Simulation summary

Mg3GaN (Pm-3m, No. 221) was studied in LDA, where its calculated bandgap equals 0.00 eV.

CaLa2Zn (P4mm, No. 99) was studied in PET-MAD-S 1.6 (machine-learned potential), where its volume per atom equals 31.7 Å3/atom.

Within PET-OMat-S (machine-learned potential), Cd2Hg2SeSTe2 (Pm, No. 6) is found to have a S-wave velocity of the polycrystalline material of 1.455 km s⁻¹ and a Θ_D (elastic) of 152.6 K.

Pd4Cu2InSn (Cmmm, No. 65) was studied in SevenNet-0 (machine-learned potential), where its compression modulus equals 137 GPa.